Computed values

silicon-I, migration of the Pt interstitial, path: the lowest for long-range travel, charge 0 by PBEsol (remark: an unconfirmed saddle; the same calculation in r2SCAN missed its lab check) → lowest principal value of the elastic dipole difference, saddle point minus orientation-averaged ground state (positive = expansive) -4.5 eV, intermediate principal value of the saddle-point elastic dipole tensor relative to the orientation-averaged ground state (positive = expansive) -2.3 eV, max. principal value of the migration dipole tensor, transition state minus orientational average of the ground state (> 0 for expansion) -1.7 eV
diamond (carbon), migration of the B interstitial, path: the lowest for long-range travel, charge -1 by PBEsol (remark: the same calculation in r2SCAN missed its lab check) → lowest principal value of the elastic dipole difference, saddle point minus orientation-averaged ground state (positive = expansive) -29.1 eV, intermediate principal value of the saddle-point elastic dipole tensor relative to the orientation-averaged ground state (positive = expansive) 5.5 eV, max. principal value of the migration dipole tensor, transition state minus orientational average of the ground state (> 0 for expansion) 17.8 eV
2H-aluminum nitride, diffusion of the $\mathrm{Si_{Al}}$-$\mathrm{V_{Al}}$ complex, path: the lowest for long-range travel within one plane, charge -2 by HSE06 (remark: a rival form or path lies close; not checked against measurements) → lowest principal value of the elastic dipole difference, saddle point minus orientation-averaged ground state (positive = expansive) -14.5 eV, intermediate principal value of the saddle-point elastic dipole tensor relative to the orientation-averaged ground state (positive = expansive) -7.7 eV, max. principal value of the migration dipole tensor, transition state minus orientational average of the ground state (> 0 for expansion) 3.8 eV
rutile germanium dioxide, migration of the P interstitial, path: the lowest for long-range travel, charge +3 by PBEsol (remark: not checked against measurements) → lowest principal value of the elastic dipole difference, saddle point minus orientation-averaged ground state (positive = expansive) -9.9 eV, intermediate principal value of the saddle-point elastic dipole tensor relative to the orientation-averaged ground state (positive = expansive) 1.2 eV, max. principal value of the migration dipole tensor, transition state minus orientational average of the ground state (> 0 for expansion) 9.7 eV
HfO2 (Pca21), Ti migration by the interstitial mechanism, path: the lowest for long-range travel along one line, charge +2 by PBEsol (remark: depends on the cell's size; a change of spin could lower the barrier; the supercell may bias an open shell's anisotropy; not checked against measurements) → lowest principal value of the elastic dipole difference, saddle point minus orientation-averaged ground state (positive = expansive) -15.9 eV, intermediate principal value of the saddle-point elastic dipole tensor relative to the orientation-averaged ground state (positive = expansive) -3.1 eV, max. principal value of the migration dipole tensor, transition state minus orientational average of the ground state (> 0 for expansion) 13.6 eV
wurtzite gallium nitride, diffusion of the $\mathrm{Mg_{Ga}}$-$\mathrm{V_{Ga}}$ complex, path: the lowest for long-range travel within one plane, charge -4 by PBEsol (remark: the pair may not be bound; a rival form or path lies close; not checked against measurements) → lowest principal value of the elastic dipole difference, saddle point minus orientation-averaged ground state (positive = expansive) -11.0 eV, intermediate principal value of the saddle-point elastic dipole tensor relative to the orientation-averaged ground state (positive = expansive) -2.7 eV, max. principal value of the migration dipole tensor, transition state minus orientational average of the ground state (> 0 for expansion) 5.2 eV
bixbyite indium oxide, migration of the Si interstitial, path: the lowest for long-range travel, charge +4 by r2SCAN (remark: not checked against measurements) → lowest principal value of the elastic dipole difference, saddle point minus orientation-averaged ground state (positive = expansive) -18.0 eV, intermediate principal value of the saddle-point elastic dipole tensor relative to the orientation-averaged ground state (positive = expansive) -2.2 eV, max. principal value of the migration dipole tensor, transition state minus orientational average of the ground state (> 0 for expansion) -1.0 eV
β-gallium oxide, migration of the H interstitial, path: the lowest for long-range travel along one line, charge +1 by HSE06 (remark: not checked against measurements) → lowest principal value of the elastic dipole difference, saddle point minus orientation-averaged ground state (positive = expansive) -8.0 eV, intermediate principal value of the saddle-point elastic dipole tensor relative to the orientation-averaged ground state (positive = expansive) -2.1 eV, max. principal value of the migration dipole tensor, transition state minus orientational average of the ground state (> 0 for expansion) 1.0 eV